Computed values

PBEsol gives a neutral Ga-on-P antisite (site 1 of 2) in Ga6P2AsSb3 (Pm) (24-atom cell) an average outward displacement of the defect's nearest neighbors of 0.022 Å and a largest atomic shift in the host crystal of 0.100 Å.
PBEsol predicts that a neutral zirconium monovacancy (V_Zr) in polar orthorhombic ZrO2 (24-atom simulation cell) has an average outward displacement of the defect's nearest neighbors of 0.265 Å and a largest atomic shift in the host crystal of 0.924 Å.
PBEsol gives a neutral Ni-on-Si antisite in NiSi2 (I4/mcm) (under +0.8% of biaxial strain in the (001) plane, 24-atom cell) an average outward displacement of the defect's nearest neighbors of 0.102 Å and a largest atomic shift in the host crystal of 0.181 Å.
PBEsol predicts that a neutral titanium antisite on the barium site (Ti_Ba) in Ba2SnTiO6 (Amm2) (30-atom simulation cell) has an average outward displacement of the defect's nearest neighbors of -0.018 Å and a largest atomic shift in the host crystal of 0.473 Å.
PBEsol gives a neutral titanium monovacancy (V_Ti) in HfTiSi4 (F222) (36-atom simulation cell) an average outward displacement of the defect's nearest neighbors of -0.009 Å and a largest atomic shift in the host crystal of 0.092 Å.
PBEsol gives a neutral silicon monovacancy (V_Si) in Ge3Si3N8 (P-6) (28-atom simulation cell) an average outward displacement of the defect's nearest neighbors of 0.098 Å and a largest atomic shift in the host crystal of 0.204 Å.
r²SCAN predicts that a neutral carbon monovacancy (V_C) (site 3 of 4) in ZrTa2C3 (P-3m1) (36-atom simulation cell) has an average outward displacement of the defect's nearest neighbors of 0.085 Å and a largest atomic shift in the host crystal of 0.085 Å.
PBE predicts that a neutral As vacancy in Al2AsP (P-4m2) (32-atom cell) has an average outward displacement of the defect's nearest neighbors of -0.266 Å and a largest atomic shift in the host crystal of 0.370 Å.